Computed values

Within r2SCAN ΔSCF, the yttrium-yttrium pair (YSn–YSn) in alpha-tin monoxide (charge +2, atom: Y with 5 O at 2.19 to 2.29 Å, part of the defect) (remark: such values missed their lab check, which had only other elements; less sure, as charge may have moved towards the hole) is found to have a core-level Y 3d binding-energy shift (relative to Y on Sn's site at charge +1) of -0.01 eV and a final-state (screening) part of the Y 3d shift (relative to Y on Sn's site at charge +1) of 0.23 eV.